{"formula": "YMgRh2Si2", "sg": "P-3m1", "xc": "r²SCAN", "formation enthalpy [eV atom⁻¹]": -0.9}
{"formula": "Rb2UPo3", "sg": "C2/m", "xc": "r2SCAN+rVV10", "formation enthalpy [eV atom⁻¹]": -1.0}
{"formula": "Sr₂Pd₅Cu₂Sb", "sg": "P4/mbm", "xc": "r²SCAN", "formation enthalpy [eV atom⁻¹]": -0.5}
{"formula": "HfNi₂ZnAl₄", "sg": "I4/mmm", "xc": "r²SCAN", "formation enthalpy [eV atom⁻¹]": -0.5}
{"formula": "CsK₂As", "sg": "Fm3̄m", "xc": "r2SCAN+rVV10", "formation enthalpy [eV atom⁻¹]": -0.5}
{"formula": "SrCuNi₂F₈", "sg": "Cmmm", "xc": "r2SCAN+U", "formation enthalpy [eV atom⁻¹]": -2.6}
{"formula": "Mn₂FeInC", "sg": "P4/mmm", "xc": "r²SCAN", "formation enthalpy [eV atom⁻¹]": 0.0}
{"formula": "Na₃CoH₆", "sg": "Pnma", "xc": "r²SCAN", "formation enthalpy [eV atom⁻¹]": -0.3}